DFT results

Crystal, Symmetry, System, Theory, Remark, ⁷⁵As isotropic hfcc [MHz], Axial hyperfine interaction parameter b for ⁷⁵As (where A∥ = a + 2b) [MHz]
zinc blende gallium monoarsenide, F-43m, "H interstitial (H_i), charge 0, spin 1/2, about C3v symmetry, nucleus: As with 1 H at 1.71 Å and 3 Ga at 2.42 Å, with the most spin", r²SCAN on HSE06 geometries, this charge is never the stable one; the isotropic part lacks core polarization; in a test radical the isotropic part was over 25% off the all-electron value, 204, 129